| formula | space group | system | functional | remark | A_iso(¹⁷⁷Hf) [MHz] | ¹⁷⁷Hf anisotropic hyperfine parameter b (A∥ = a + 2b) [MHz] |
|---|---|---|---|---|---|---|
| monoclinic HfO2 | - | complex of Ti substituting for Hf and Mg substituting for Hf (Ti_Hf–Mg_Hf), charge -1, spin 1/2, about C1 symmetry, nucleus: Hf with 7 O at 2.05 to 2.23 Å, 2.23 Å from the atom with the most spin | r2SCAN on HSE06 geometries | this charge is never the stable one; the isotropic part lacks core polarization | -17.1 | -0.47 |
| ordered Hf0.5Zr0.5O2 | Pc, #7 | complex of Sc substituting for Hf and N substituting for O (Sc_Hf–N_O), polar orthorhombic phase, Hf and Zr in alternate (001) planes, charge +1, spin 1/2, on the O site with 2 Hf and 1 Zr at a mean 2.11 Å, about C1 symmetry, nucleus: Hf with 7 O at 2.08 to 2.29 Å, 3.1 Å from the atom with the most spin | DD-PBE0 on HSE06 geometries | the isotropic part lacks core polarization | 26.3 | 2.52 |